First-principles data

## YPt2B (yttrium platinum boride) (P6222), cell and coordinates from the r²SCAN meta-GGA
HSE06 + Boltzmann transport with a constant mean free path results
remark: not checked against measurements
transverse orbital magnetoresistance ratio averaged over three axes for field times mean free path of 100 T nm: 2.4 %
transverse orbital magnetoresistance ratio averaged over three axes for field times mean free path of 1000 T nm: 94 %
longitudinal orbital magnetoresistance Δρ/ρ at Bℓ = 100 T nm, averaged over three axes: 0.63 %
longitudinal orbital magnetoresistance Δρ/ρ at Bℓ = 1000 T nm, averaged over three axes: 13 %

## neutral complex [Ti(C4H3O5)(OH)(H2O)2] in water, distorted octahedral, singlet, ligand bound by 1 alcohol O and 2 carboxyl O; ligand, in any protonation state: L-malate
B3LYP-D4/C-PCM with no outer waters results
bond length from Ti to the ligand's alcohol O: 1.825 Å
shortest Ti–O(carboxyl) bond length: 1.937 Å
maximum bond length d(Ti–O) to the ligand's carboxyl oxygen: 2.060 Å
bond distance between titanium and the hydroxyl oxygen: 1.799 Å
shortest bond distance between titanium and an aqua ligand: 2.130 Å
longest Ti–OH2 bond length: 2.155 Å

## rearranged bare (010) surface of β-Ga2O3 after fluorine replaces 5.1 oxygen atoms per square nanometer in a ratio of 2 F to one O, removal of one surface atom as GaF3(g), 1.37 nm² surface cell
HSE06//r2SCAN+rVV10 results
remark: not checked against measurements; a rebuilt layer, which a real surface needn't reach; an upper bound
energy of removal at the most favourable site found, using surface ligands where any are needed: 3.69 eV

## gas-phase DEA reaction IrOBr4 + e⁻ → IrOBr3 + Br⁻
PBE0-D3(BJ)//ωB97X-D3(BJ) results
remark: not checked against measurements
0 K thermochemical threshold energy: -2.22 eV